Calculated properties

According to OFR2, rhombohedral Ra$_{2}$AsI (R-3m) (remark: doubtful: it includes the strain energy of another functional's geometry) has a heat of formation of -1.57 eV atom⁻¹. At the HSE level, K substituting for Rb in RbBaRhF6 (F-43m) (1 in 4) shows a calculated maximum gap around the Fermi energy of 4.639 eV and a calculated E$_{gap}$ (HOMO-LUMO) of 4.639 eV. At the r²SCAN level, the (110) facet of cubic TaMn$_{2}$Ge (tantalum manganese germanide) (Fm-3m) (slab thickness = 6.2 Å) shows an E$_{vac}$ − E$_{F}$ of 4.41 eV. According to r²SCAN, Sn₂SeSO₁₀ (C2, No. 5) has a heat of formation of -1.31 eV atom⁻¹. According to r²SCAN, P substituting for Se in CaYSe2 (R-3m) (1 in 14) has a substitution energy E$_{sub}$ of 0.25 eV. At the PET-MAD-S 1.6 (machine-learned potential) level, hexagonal Zr-Ag-Sn compound Zr$_{5}$AgSn$_{3}$ (P6$_{3}$/mcm) shows a C44 of 46.11 GPa and a VRH Poisson's ratio of 0.263. According to GGA-PBEsol, the (11-20) facet of rhombohedral AuCoS$_{2}$ (gold cobalt sulfide) (R-3m) (slab thickness = 10.0 Å) has a surface energy σ of 0.86 J m⁻². At the vdW-DF2 level, the (100) facet of orthorhombic KPdH (potassium palladium hydride) (Cmcm) (slab thickness = 5.4 Å) shows a calculated E$_{g}$ (direct) of 0.688 eV.